Simulation summary

| Formula | Space group | Case | Theory | Remark | Transition level above valence band (+4/+3) [eV] | Transition level below conduction band (+4/+3) [eV] |
|---|---|---|---|---|---|---|
| GaInO4Zn | R3m | Pt_Zn defect | DD-RSH-CAM | spin-orbit coupling matters here, and is left out; less sure for a partly filled d or f shell; the carriers may be the host's own; a charge may not be stable; the host's gap may be too wide | 0.31 | 4.16 |